Calculated properties

Calculations on RhSb3Se4S4 in C2/m with LDA yield a density of states within about 0.4 eV of the Fermi energy of 0.397 states/eV per atom.
With r²SCAN, we obtain for a neutral Ni-on-Zn antisite in NiCu6Zn in P4/mmm (32-atom cell, from the pure elements) a formation energy of 0.4 eV.